First-principles data

Task: estimate the LDA result for the (0001) facet of CrAl$_3$ (P6$_3$/mmc, #194) (9.1 Å slab) (remark: doubtful).
Answer: magnetocrystalline anisotropy (positive for an easy axis) 0.019 meV/atom, magnetocrystalline anisotropy per area of the film (positive for an easy axis) 0.195 mJ/m² and orbital moment of the most magnetic element 0.001 μB

Task: estimate the GGA-PBEsol result for the (111) facet of fcc Co (8.0 Å slab) (remark: doubtful).
Answer: magnetocrystalline anisotropy (positive for an easy axis) 0.055 meV/atom and magnetocrystalline anisotropy per area of the film (positive for an easy axis) 0.682 mJ/m²

Q: What does LDA give for a sheet of MnTe2 (P-3m1) (3 layers) (remark: doubtful)?
A: The magnetocrystalline anisotropy (positive for an easy axis) is 0.308 meV/atom.

Q: What does LDA give for Fe$_2$Ir$_2$Mn$_2$AlGa (P$\bar{4}$m2, #115) (remark: doubtful)?
A: The magnetocrystalline anisotropy (positive for an easy axis) is 0.004 meV/atom, the magnetocrystalline anisotropy per volume (positive for an easy axis) is 0.057 MJ/m³, the orbital moment of the most magnetic element is -0.038 μB and the energy of mixing from FeIrMnGa and FeIrMnAl in the F-43m structure is -1.520 meV/atom.

Q: What does GGA-PBEsol give for Co$_4$NiPd$_3$ (P$\bar{6}$m2, #187) (remark: doubtful)?
A: The magnetocrystalline anisotropy (positive for an easy axis) is 0.116 meV/atom and the magnetocrystalline anisotropy per volume (positive for an easy axis) is 1.528 MJ/m³.

Task: estimate the GGA-PBEsol result for Y2FeAl6 (Fm-3m).
Answer: magnetocrystalline anisotropy (positive for an easy axis) 0.000 meV/atom and magnetocrystalline anisotropy per volume (positive for an easy axis) 0.000 MJ/m³